Computed values

At the HSE06 on r²SCAN geometries level, an In atom (bonded to 5 O; 3.99 Å from the defect) at an O vacancy holding one H (charge -1; as H on metal; the missing O was bonded to 3 In and 1 Zn; nearest metals Zn at 1.8 Å, In at 1.8 Å, In at 2.2 Å, Zn at 2.9 Å and In at 3.2 Å) in amorphous In-Zn oxide (In:Zn = 2:1) (remark: such values missed their lab check, which had only other elements; a learned potential made the glass; it may ionize in a larger cell; metals trap two of the electrons, and in HSE06 such forms are almost never as stable as charge +1) shows a quadrupole coupling C_Q of ¹¹⁵In of -154 MHz.

According to r²SCAN, an O atom (bonded to 3 In and 1 Zn; 2.66 Å from the defect) at an O vacancy holding one H (charge -1; as H on metal; the missing O was bonded to 1 In, 1 Ga and 1 Zn; nearest metals In at 1.7 Å, In at 2.0 Å, In at 2.3 Å, Zn at 2.3 Å and Zn at 3.7 Å) in a-In–Ga–Zn–O with cation ratio In:Ga:Zn = 5:1:6 (remark: not checked against measurements; a learned potential made the glass; the structure isn't a minimum in HSE06; metals trap two of the electrons, and in HSE06 such forms are almost never as stable as charge +1; without the cell's charged background, about 0.2 eV higher per unit of positive charge; with the core hole its sign may differ) has an initial-state O 1s binding-energy shift (relative to its element's mean in the defect-free film) of 0.26 eV and an initial-state O 1s binding-energy shift (relative to the same atom without the defect) of 0.18 eV.

According to PBEsol ΔSCF on r²SCAN+rVV10 geometries, an F atom (bonded to W, and to 2 Mo of the surface; one of 2 alike) of intact adsorbed WF6 on pristine Mo(110) (0.89 nm⁻² coverage) (remark: not checked against measurements; partly dissociated, with a bond stretched by over 18%; at best metastable, as a reacted form is lower) has a core-level F 1s binding-energy shift (relative to F bonded to W in gaseous WF6, after adding the adsorbate-free surface's work function) of -4.34 eV.

At the r²SCAN level, an O atom (bonded to 1 Ga and 2 Zn; to 1 In, 1 Ga and 2 Zn without the defect; 3.00 Å from the defect) at an O vacancy (charge +2; the missing O was bonded to 1 Ga and 2 Zn; nearest metals Zn at 2.2 Å, Ga at 2.5 Å, Zn at 2.8 Å, Ga at 3.1 Å and Ga at 3.5 Å) in InGaZnO4 in the amorphous phase (remark: not checked against measurements; a learned potential made the glass; without the cell's charged background, about 0.2 eV higher per unit of positive charge; with the core hole its sign may differ) shows an initial-state O 1s binding-energy shift (relative to its element's mean in the defect-free film) of -0.11 eV and an initial-state O 1s binding-energy shift (relative to the same atom without the defect) of -0.12 eV.

According to HSE06 on r²SCAN geometries, an O atom (bonded to 2 In and 1 Zn at 1.93 to 2.18 Å) in indium zinc oxide (amorphous, 1 In per 1 Zn) (quenched sample no. 1, free of defects) (remark: such values missed their lab check; a learned potential made the glass) has a quadrupole coupling C_Q of ¹⁷O of -6.18 MHz.

At the ωB97X-D3(BJ) level, the gas-phase reaction HfI4 + cyclo[NHSiH2NHSiH2] → Hf(cyclo[NSiH2NHSiH2])I3 + HI (second reactant: a molecular model of a silazane ring of two Si; surface modeled: silicon nitride) (remark: a structure keeps a stray imaginary mode) shows an activation entropy at 298 K and 1 bar (from separated reactants, singlet path) of -161.6 J/(mol K) and a zero-point contribution to the activation enthalpy (from separated reactants, singlet path) of -11.6 kJ/mol.

At the optB88-vdW//rev-vdW-DF2 level, the (110) surface of RhSi (Pnma) (outer planes as cut: Si/Si/Rh/Rh at depths of 0.0/0.4/0.8/0.9 Å, axes: 5.6 × 3.1 × 6.4 Å) (remark: not checked against measurements) shows a surface energy (at mid-range chemical potentials) of 1.88 J/m².

According to PBE0-D3(BJ)/SMD//B3LYP-D4, the oxidation by aqueous H2O2 of the Si-Si bond at a (100)-like SiH(OH)-Si edge site of the H-terminated Si10 cage model of silicon (stepwise oxidative pathway, 1 M etchant, 3 added explicit waters) (remark: this method missed its lab check) has a Gibbs energy of the reactant complex relative to the separated reactants (25 °C) of 18.1 kJ/mol, a Gibbs energy of the first intermediate relative to the separated reactants (adduct, 25 °C) of 70.8 kJ/mol, a Gibbs energy of the second transition state relative to the separated reactants (H transfer, 25 °C) of 75.8 kJ/mol, a Gibbs energy of the second intermediate relative to the separated reactants (adduct, 25 °C) of 68.6 kJ/mol, a Gibbs energy of the third transition state relative to the separated reactants (Si-O forms, Si-Si breaks, O-O breaks and 3 H transfers, 25 °C) of 74.3 kJ/mol and a Gibbs energy of the product complex relative to the separated reactants (25 °C) of -465.0 kJ/mol.

At the rev-vdW-DF2//r²SCAN+rVV10 level, the reaction [C2F3O2]* + Ru(tmm)(CO)3 → [C2F3O2]Ru(tmm)(CO)2* + CO (Ru(tmm)(CO)3 = tricarbonyl(trimethylenemethane)ruthenium) at a full inhibitor layer of CF3COOH (bound by CF3COOH + NH2* → C2O2F3* + NH3; 3.4 per nm²) on amorphous Si3N4 with 4.3 NH2 and 4.3 NH per nm² (1.16 nm² cell) (remark: not checked against measurements; an unconfirmed saddle; its edge-sharing tetrahedra may be unusually reactive; one patch of a glass that a learned potential made; the slab has a lower form) shows a transition-state energy (relative to the separated reactants) of 1.38 eV and an activation barrier (from the adsorbed state) of 1.79 eV.

According to RPBE on rescaled r²SCAN geometries, a free-standing [110] NW (diameter 0.78 nm) of silver (Fm-3m) (periodic cell of 8 atoms, current parallel to the wire, at 300 K) (remark: not checked against measurements) has a ballistic conductance of 5.90 G₀, a ballistic conductance per cross-sectional area of 0.913 ×10¹⁵ S/m², a ratio to the bulk's ballistic conductance per area of 1.05 and a ratio to the bulk's conductivity (at the same constant relaxation time) of 0.975.

According to optB88-vdW//r²SCAN+rVV10, RuO4 adsorbed on a full inhibitor layer of trimethoxy(propyl)silane (bound by Si(nPr)(OMe)3 + H* → SiC5H13O2* + CH4O; 2.8 per nm²) on amorphous SiO2 film surface with an areal OH density of 4.1/nm² (1.45 nm² of surface per supercell) (remark: not checked against measurements; one patch of a glass that a learned potential made; the slab has a lower form) has a molecular adsorption energy (negative if bound) of -0.44 eV.

According to HSE06 on r²SCAN geometries, a Ga atom (bonded to 4 O; to 5 O without the defect; 2.46 Å from the defect) at an O vacancy holding one H (charge +1; as H on metal; the missing O was bonded to 1 In, 1 Ga and 2 Zn; nearest metals Zn at 2.0 Å, Zn at 2.0 Å, In at 2.2 Å, Ga at 2.5 Å and Zn at 3.4 Å) in a-In–Ga–Zn–O with cation ratio In:Ga:Zn = 1:1:2 (remark: such values missed their lab check; a learned potential made the glass) has a quadrupole coupling C_Q of ⁷¹Ga of -18.0 MHz.

According to r²SCAN, wurtzite AlN alloyed with Sc at 16.7% of the cation sites ((0001)-oriented film at +1% epitaxial strain, biaxial, one Al40Sc8N48 special quasirandom structure, uniform switching through the hexagonal layered (h-BN-type) phase) (remark: not checked against measurements) has a switching barrier of 267.6 meV per formula unit and an energy of the reversed state relative to the start, with the dopants left in place of 0.9 meV per formula unit.

According to r²SCAN + SOC + Boltzmann transport with a constant relaxation time, Cd2AuAg (Fm-3m) (r2SCAN-relaxed structure) (remark: the same calculation in r2SCAN missed its lab check on Hall coefficients for a constant mean free path; the lattice has imaginary phonons at 295 K in one or more functionals) has an ordinary weak-field Hall coefficient at 295 K (negative if electron-like) of 0.341 ×10⁻¹⁰ m³/C.

At the optB88-vdW//r²SCAN+rVV10 level, the reaction SiMe3Cl → SiMe3* + Cl* (SiMe3Cl = chlorotrimethylsilane) on bare Cu(111) (0.88 nm² cell) (remark: r2SCAN+rVV10 missed its lab check on barriers) shows an activation barrier (from the adsorbed state) of 1.07 eV and a transition-state energy (relative to the separated reactants) of 0.53 eV.

According to transition-state theory on r²SCAN+rVV10, the reaction O-H* + HfCl4 → O-HfCl3* + HCl (first ligand exchange) on hydroxylated monoclinic ZrO2(-111), with 2.3 terminal OH, 2.3 bridging OH and 2.3 H2O per nm² (simulation box cross-sectional area: 1.33 nm2) (remark: this method missed its lab check on barriers; a higher saddle may lie on the way; a lower path may exist; other bonds change too) has a log10 of the rate constant of crossing the barrier in s⁻¹ (from the adsorbed state, 100 °C) of -6.9, a log10 of the rate constant of crossing the barrier in s⁻¹ (from the adsorbed state, 200 °C) of -2.7, a log10 of the rate constant of crossing the barrier in s⁻¹ (from the adsorbed state, 300 °C) of 0.0 and a log10 of the rate constant of crossing the barrier in s⁻¹ (from the adsorbed state, 400 °C) of 2.0.